At the RPBE on rescaled r²SCAN cells level, am-Ni55W45 (nonmagnetic calculation) (remark: not checked against measurements; a learned potential made the glass) shows a density of 14.12 g cm⁻³.
According to r²SCAN+rVV10, wurtzite AlN with Ca on 16.7% of the cation sites and Zr on 16.7% of the cation sites ((0001) film at -2% biaxial strain, one quasi-random Al32Ca8Zr8N48 cell) has a density of 3.748 g cm⁻³, an effective polar phonon frequency normal to the c axis of 563 cm⁻¹ and an effective frequency of polar phonons polarized along c of 492 cm⁻¹.
According to rev-vdW-DF2, crystalline Ga(C7H13N)Cl2H (C7H13N SMILES: C1CN2CCC1CC2) (molecular crystal, space group Pbcm, 4 formula units per primitive cell) has a density of 1.691 g cm⁻³, a shortest cell axis length of 5.857 angstrom, an intermediate lattice parameter of 10.725 angstrom, a longest unit-cell edge of 15.809 angstrom and a lowest optic mode frequency at the Brillouin-zone centre of 12 cm⁻¹.
At the r²SCAN+rVV10 level, tetragonal (P42/nmc) Hf0.5Zr0.5O2 with Ge on 9.38% of the cation sites (stress-free, one quasi-random Zr15Hf14Ge3O64 cell) (remark: the tetragonal cell is distorted, and is tetragonal only on average) shows a density of 7.981 g cm⁻³ and an effective frequency of the polar phonons of 209 cm⁻¹.
At the rev-vdW-DF2 level, Co3(CO)9Se(s) (molecular solid crystallizing in P-1, primitive cell containing 2 formula units) shows a density of 2.393 g cm⁻³.
According to r²SCAN+rVV10, wurtzite AlN with Zn on 8.33% of the cation sites and V on 4.17% of the cation sites (stress-free, one quasi-random Al42Zn4V2N48 cell) has a density of 3.564 g cm⁻³, an effective polar phonon frequency normal to the c axis of 643 cm⁻¹ and an effective frequency of polar phonons polarized along c of 588 cm⁻¹.
According to rev-vdW-DF2, solid Rh(C8H12)(C9H7) (C8H12 has SMILES CC1=C(C)C(C)=C1C, C9H7 has SMILES c1cc[c-]2cccc2c1) (molecular crystal, space group P21, 2 formula units per primitive cell, hypothetical packing copied from the Co analogue) has a density of 1.554 g cm⁻³, a unit cell dimension along the unique axis of 8.061 angstrom and a lowest optic mode frequency at the Brillouin-zone centre of 34 cm⁻¹.
According to r²SCAN+rVV10, Er-doped tetragonal (P42/nmc) Hf0.5Zr0.5O2 with Er on 12.5% of cation sites and compensating vacancies on 3.12% of O sites (zero pressure, one Hf14Zr14Er4O62 SQS) has a density of 8.411 g cm⁻³ and an effective frequency of the polar phonons of 249 cm⁻¹.
According to DFT-PBEsol, randomly distributed substitutional Al on Y sites in YAl2 (Fd-3m, #227) (5.9 defects per 100 lattice sites, i.e. 18% of the Y sublattice) has a density of 3.76 g cm⁻³ and a volume change relative to the perfect crystal with the same number of lattice sites (uncertainty at least 0.5 percentage points) of -2.2 %.
According to rev-vdW-DF2, solid Sn4(C5H2F6O4)2 (C5H2F6O4 has SMILES [O-]C([O-])(CC([O-])([O-])C(F)(F)F)C(F)(F)F) (molecular solid crystallizing in I41/a, primitive cell containing 2 formula units) has a density of 3.083 g cm⁻³, a lattice constant a of 14.610 Å and a lattice constant c of 9.639 Å.
At the r²SCAN+rVV10 level, anion-doped polar o-HfO2 with 3.12% of the anion sites occupied by N and 1.56% of the O sites vacant as charge compensation ((111) epilayer, biaxial strain ε∥ = +2%, cell contents Hf32O61N2) shows a density of 10.244 g cm⁻³ and an effective frequency of the polar phonons of 289 cm⁻¹.
At the PBEsol on rescaled r²SCAN cells level, am-Pd80Si20 (nonmagnetic calculation) (remark: not checked against measurements; a learned potential made the glass) shows a density of 10.40 g cm⁻³.
At the r²SCAN+rVV10 level, the tetragonal polymorph of HfO2 (P42/nmc) with titanium replacing 3.12% of the host cations (zero pressure, one Hf31TiO64 SQS) shows a density of 10.419 g cm⁻³ and an effective frequency of the polar phonons of 152 cm⁻¹.
According to r²SCAN+rVV10, polar orthorhombic (Pca21) Hf0.5Zr0.5O2 with Gd on 6.25% of the cation sites and compensating vacancies on 1.56% of the O sites ((001) film, in-plane biaxial strain -2%, a single quasi-random Hf15Zr15Gd2O63 configuration) has a density of 8.429 g cm⁻³ and an effective frequency of the polar phonons of 317 cm⁻¹.
According to r²SCAN+rVV10, Pca2₁ HfO2 with 18.8% Ti on the cation sites (zero pressure, one Hf26Ti6O64 SQS) has a density of 9.560 g cm⁻³ and an effective frequency of the polar phonons of 285 cm⁻¹.
At the r²SCAN+rVV10 level, polar orthorhombic (Pca21) Hf0.5Zr0.5O2 with Al on 6.25% of the cation sites and compensating vacancies on 1.56% of the O sites ((111) film at -1% biaxial strain, one quasi-random Hf15Zr15Al2O63 cell) shows a density of 8.059 g cm⁻³ and an effective frequency of the polar phonons of 284 cm⁻¹.
According to DFT-PBEsol, site-exchange disorder in WSi2 (I4/mmm, #139) (chemical long-range order 0.76 on a scale from 0 for random to 1 for ordered) has a density of 9.63 g cm⁻³ and a volume change relative to the perfect crystal with the same number of lattice sites (uncertainty at least 0.5 percentage points) of 3.3 %.
According to r²SCAN+rVV10, polar orthorhombic (Pca21) ZrO2 with Mn on 9.38% of the cation sites and compensating vacancies on 4.69% of the O sites (zero pressure, one Zr29Mn3O61 SQS) (remark: a more distorted form of the stress-free polar phase is lower) has a density of 5.814 g cm⁻³ and an effective frequency of the polar phonons of 282 cm⁻¹.
At the r²SCAN+rVV10 level, polar orthorhombic (Pca21) Hf0.5Zr0.5O2 with Ge on 6.25% of the cation sites ((001) film at +1% biaxial strain, one quasi-random Hf15Zr15Ge2O64 cell) shows a density of 7.978 g cm⁻³ and an effective frequency of the polar phonons of 284 cm⁻¹.
According to r²SCAN+rVV10, wurtzite-structure Al0.75Sc0.25N with 25% of its cation sites occupied by Ga (zero pressure, one Al24Sc12Ga12N48 SQS) has a density of 4.061 g cm⁻³, an effective polar phonon frequency normal to the c axis of 596 cm⁻¹ and an effective frequency of polar phonons polarized along c of 509 cm⁻¹.
According to r²SCAN+rVV10, Al-V co-doped m-ZrO2 (P21/c), 9.38 cat% Al and 9.38 cat% V (zero pressure, one Zr26Al3V3O64 SQS) has a density of 5.493 g cm⁻³ and an effective frequency of the polar phonons of 340 cm⁻¹.
At the r²SCAN+rVV10 level, wurtzite-structure GaN with 16.7% of its cation sites occupied by Gd ((0001) film, in-plane biaxial strain -3%, a single quasi-random Ga40Gd8N48 configuration) shows a density of 6.868 g cm⁻³, an effective polar phonon frequency normal to the c axis of 530 cm⁻¹ and an effective frequency of polar phonons polarized along c of 500 cm⁻¹.
According to r²SCAN+rVV10, the P21/c monoclinic phase of Hf0.5Zr0.5O2 with Zn dopants at 3.12% of cation sites and charge-neutralizing O vacancies at 1.56% of sites (εxx = εyy = -2% referred to the polar phase's (111) plane, this phase's own lowest-energy orientation, one SQS realization, Zr16Hf15ZnO63) (remark: the monoclinic phase is strongly distorted) has a density of 7.862 g cm⁻³ and an effective frequency of the polar phonons of 303 cm⁻¹.
At the rev-vdW-DF2 level, solid Cu(C9H13N2)2 (C9H13N2 has SMILES C(=C1CCC[N-]1)C1=NCCC1) (molecular solid crystallizing in C2/c, primitive cell containing 4 formula units) shows a density of 1.416 g cm⁻³ and a unit cell dimension along the unique axis of 9.863 angstrom.